Computed values

Hf<sub>3</sub>Pt<sub>5</sub> in P4/mmm by r²SCAN => colour CIELAB (L*) 68, colour CIELAB (a*) -2, colour CIELAB (b*) -3, colour CIELAB (C*) 4
Sc<sub>4</sub>MgCu<sub>5</sub> in P4/mmm by r²SCAN => bulk modulus 89 GPa
Nb<sub>2</sub>V<sub>3</sub>Mo<sub>6</sub> in C2/m by r²SCAN => reflectance (450 nm) 57 %, reflectance (550 nm) 61 %, reflectance (633 nm) 61 %, reflectance (650 nm) 62 %
Mn(CO<sub>3</sub>)(SO<sub>4</sub>) in P2<sub>1</sub>/m by r2SCAN+U+rVV10 shifted to the HSE06 gap => refractive index at long wavelengths 1.92, electronic permittivity 3.68, refractive index at 589 nm 2.04, birefringence at long wavelengths 0.328, birefringence at 589 nm 0.404, onset of direct absorption at 1 per μm 2.49 eV
Ba12Ag6Al in Im-3 by r²SCAN => electrons outside the atoms per formula unit 0.83
Cs2CaYbBi2 in P-4m2 by r2SCAN+rVV10 => mean electron effective mass 0.33 electron masses
Li2TlPdBr6 in P-1 by r2SCAN+rVV10 shifted to the HSE06 gap => theoretical onset above band gap 0.16 eV, onset of direct absorption at 10 per μm 1.53 eV, direct absorption at 589 nm 8.1 per μm, efficiency of an ideal solar cell 0.5 μm thick by direct absorption 26.0 %
NiRuIr<sub>2</sub> in P4/mmm by r²SCAN => nearest neighbours (Ni–Ir) 2.60 Å, nearest neighbours (Ru–Ir) 2.67 Å